First-principles data

rev-vdW-DF2 predicts that NaH (space group Fm-3m) has a D_calc of 1.43 g/cm^3 and an energy above the convex hull of competing phases of -252 meV per atom. Measurements on NaH (Fm-3m) find a density of 1.36 g/cm³ (rock salt, X-ray density). r²SCAN+rVV10 gives Pt2GeSiSe2 (space group R3, No. 146) a CBM effective mass of 0.45 mₑ. LDA gives NaMg2Pd2Pt (space group P4/mmm) (compare: mixture) a LDA equilibrium volume of 15.63 Å3/atom and a LDA-calculated formation enthalpy ΔH_f at 0 K of -0.542 eV/atom. r²SCAN predicts that NaAcO2 (space group I4_1/amd, No. 141) (remark: without LO-TO splitting) has a highest Γ-point phonon frequency of 356 1/cm.